Calculated properties

At the r²SCAN on HSE06 geometries level, F on O's site next to Ge on Al's site in alpha-Al2O3 (space group R-3c) (charge +1, spin 1/2, about C1 symmetry, nucleus: O with 3 Al at 1.86 to 1.98 Å and 1 Ge at 2.09 Å, 2.09 Å from the atom with the most spin) (remark: this charge is never the stable one; in a test radical the isotropic part was over 25% off the all-electron value) shows an isotropic ¹⁷O hyperfine coupling a of -59.2 MHz and an axial ¹⁷O hyperfine coupling b (A∥ = a + 2b) of -13.7 MHz.
At the r²SCAN on HSE06 geometries level, the La_Hf–F_O pair in HfSiO₄ (space group I4₁/amd, #141) (charge -1, spin 1/2, about Cs symmetry, nucleus: O with 1 Si at 1.64 Å and 2 Hf at 2.08 to 2.18 Å, 1.64 Å from the atom with the most spin) (remark: this charge is never the stable one; in a test radical the isotropic part was over 25% off the all-electron value) shows an isotropic ¹⁷O hyperfine coupling a of -95.9 MHz and an axial ¹⁷O hyperfine coupling b (A∥ = a + 2b) of -9.97 MHz.
According to r²SCAN on HSE06 geometries, Al on Hf's site next to In on Hf's site in monoclinic HfO2 (space group P21/c) (charge -1, spin 1/2, about C1 symmetry, nucleus: O with 1 Al at 1.87 Å and 1 Hf at 2.13 Å, with the most spin) (remark: this charge is never the stable one; in a test radical the isotropic part was over 25% off the all-electron value) has an isotropic ¹⁷O hyperfine coupling a of -85.1 MHz and an axial ¹⁷O hyperfine coupling b (A∥ = a + 2b) of -88.9 MHz.
At the DD-PBE0 on HSE06 geometries level, the S_O–Cu_Zn pair in ZnO (charge +1, spin 1, about Cs symmetry, nucleus: O with 4 Zn at 1.95 to 1.98 Å, 5.34 Å from the atom with the most spin, mean of 2 alike) shows an isotropic ¹⁷O hyperfine coupling a of -2.84 MHz, an axial ¹⁷O hyperfine coupling b (A∥ = a + 2b) of -1.94 MHz, a quadrupole coupling eQVzz/h of ¹⁷O of -0.58 MHz and a net spin on the atom (in its Voronoi cell) of 0.022 electrons.
According to PBEsol on HSE06 geometries, Ge on Zr's site next to Sr on Zr's site in monoclinic ZrO2 (space group P21/c) (charge -1, spin 1/2, about C1 symmetry, nucleus: O with 3 Zr at 2.05 to 2.18 Å, 2.72 Å from the atom with the most spin) (remark: this charge is never the stable one) has an isotropic ¹⁷O hyperfine coupling a of -2.14 MHz, an axial ¹⁷O hyperfine coupling b (A∥ = a + 2b) of -3.65 MHz and a net spin on the atom (in its Voronoi cell) of 0.022 electrons.
At the DD-PBE0 on HSE06 geometries level, the Naᵢ–Ge_Si pair in α-quartz SiO₂ (charge 0, spin 1/2, about C1 symmetry, nucleus: O with 2 Si at 1.61 Å, 3.63 Å from the atom with the most spin) (remark: this charge is never the stable one) shows an isotropic ¹⁷O hyperfine coupling a of -7.06 MHz, an axial ¹⁷O hyperfine coupling b (A∥ = a + 2b) of -0.95 MHz, a quadrupole coupling eQVzz/h of ¹⁷O of -5.56 MHz and a net spin on the atom (in its Voronoi cell) of 0.019 electrons.
At the PBEsol on HSE06 geometries level, technetium replacing gallium in β-Ga<sub>2</sub>O<sub>3</sub> (charge +3, spin 1/2, on the Ga site with 4 O at a mean 1.84 Å, about Cs symmetry, nucleus: O with 1 Tc at 1.75 Å and 1 Ga at 2.18 Å, 1.75 Å from the atom with the most spin) shows an isotropic ¹⁷O hyperfine coupling a of -1.65 MHz, an axial ¹⁷O hyperfine coupling b (A∥ = a + 2b) of -11.0 MHz, a quadrupole coupling eQVzz/h of ¹⁷O of 2.79 MHz and a net spin on the atom (in its Voronoi cell) of 0.056 electrons.
According to DD-PBE0 on HSE06 geometries, the V_Y–Si_Y pair in bixbyite Y₂O₃ (charge -1, spin 1/2, on the Y site with 6 O at a mean 2.28 Å and the Y site with 6 O at a mean 2.28 Å, about C1 symmetry, nucleus: O with 4 Y at 2.21 to 2.33 Å, 2.78 Å from the atom with the most spin) (remark: this charge is never the stable one) has an isotropic ¹⁷O hyperfine coupling a of -10.7 MHz, an axial ¹⁷O hyperfine coupling b (A∥ = a + 2b) of -6.67 MHz, a quadrupole coupling eQVzz/h of ¹⁷O of 0.73 MHz and a net spin on the atom (in its Voronoi cell) of 0.035 electrons.